Task: estimate the DFT-r2SCAN result for a Zn atom (bonded to 3 O and 1 H; to 4 O without the defect; 1.72 Å from the defect) at an O vacancy holding one H (charge -1; as H on metal; the missing O was bonded to 1 In, 1 Ga and 1 Zn; nearest metals Ga at 1.7 Å, Zn at 1.9 Å, Zn at 2.9 Å, In at 3.2 Å and In at 3.6 Å) in reduced-density amorphous InGaZnO4 (ρ = 5.24 g cm⁻³) (remark: such values missed their lab check; a learned potential made the glass; it may ionize in a larger cell; metals trap two of the electrons, and in HSE06 such forms are almost never as stable as charge +1).
Answer: ⁶⁷Zn quadrupole coupling C_Q (eQV_zz/h) 25.8 MHz and EFG asymmetry parameter η 0.22

Task: estimate the LAK on r2SCAN geometries result for a Zn atom (bonded to 4 O; 2.64 Å from the defect) at an O vacancy (charge +2; the missing O was bonded to 4 Zn; nearest metals Zn at 2.4 Å, Zn at 2.5 Å, Zn at 2.6 Å, Zn at 2.6 Å and Zn at 3.3 Å) in amorphous In-Zn-O with In:Zn = 1:3 (remark: such values missed their lab check; a learned potential made the glass; includes a lasting rearrangement of the glass; the sign means little, as η is near 1).
Answer: ⁶⁷Zn quadrupole coupling C_Q (eQV_zz/h) -22.7 MHz

Q: What does LAK on r2SCAN geometries give for a Zn atom (bonded to 4 O; 3.30 Å from the defect) at interstitial H (charge +1; as a hydroxyl; nearest metals In at 2.5 Å, Zn at 2.5 Å, Zn at 2.5 Å, Ga at 2.9 Å and In at 3.2 Å) in amorphous InGaZnO_x (In/Ga/Zn molar ratio 1/1/2) (remark: such values missed their lab check; a learned potential made the glass)?
A: The ⁶⁷Zn quadrupole coupling C_Q (eQV_zz/h) is 28.7 MHz.

Q: What does DFT-r2SCAN give for a Zn atom (bonded to 4 O; 2.76 Å from the defect) at an O vacancy (charge 0; the missing O was bonded to 1 In, 1 Ga and 2 Zn; nearest metals Ga at 1.5 Å, In at 2.0 Å, Zn at 2.1 Å, Zn at 2.8 Å and Zn at 2.9 Å) in amorphous InGaZnO_x (In/Ga/Zn molar ratio 5/1/6) (remark: such values missed their lab check; a learned potential made the glass; the sign means little, as η is near 1)?
A: The ⁶⁷Zn quadrupole coupling C_Q (eQV_zz/h) is 22.9 MHz and the EFG asymmetry parameter η is 0.92.